AlMgON (No. 29), (100)-oriented surface, MgAlN termination above O / r2SCAN meta-GGA / filled surface states above valence top 0.51 eV / empty surface states below conduction bottom 0.50 eV / tensile surface stress averaged over directions -1.3 N/m
InAuSe$_2$ (No. 121), (103)-oriented surface, Se termination above In / r²SCAN+rVV10 / filled surface states above valence top 0.28 eV / tensile surface stress averaged over directions 0.1 N/m
Cu$_4$Gd$_4$Rb$_2$S$_9$ (No. 12), (001)-oriented surface, Cu termination above S / r2SCAN meta-GGA / filled surface states above valence top 0.34 eV / tensile surface stress averaged over directions 1.0 N/m
HgCuSCl (No. 51), (001)-oriented surface, Cl termination above Cu$_2$Hg / r²SCAN+rVV10 / filled surface states above valence top 0.27 eV / tensile surface stress averaged over directions 0.5 N/m
Ti$_2$K$_6$O$_7$ (No. 14), (10$\bar{2}$)-oriented surface, KO termination above K / r2SCAN meta-GGA / filled surface states above valence top 0.16 eV / tensile surface stress averaged over directions 0.4 N/m
CoNiCaF$_6$ (No. 102), (100)-oriented surface, 2 F termination above F / r²SCAN+U / filled surface states above valence top 0.26 eV / tensile surface stress averaged over directions 0.4 N/m
Na2PtSe2 (Cmc21), (010) surface, ending in Se over Na / r2SCAN meta-GGA / filled surface states above valence top 0.55 eV / tensile surface stress averaged over directions -0.2 N/m
ScInO3 (R-3), (10-14) surface, ending in O over 2 O / r2SCAN meta-GGA / filled surface states above valence top 0.75 eV / empty surface states below conduction bottom 0.80 eV / tensile surface stress averaged over directions 1.2 N/m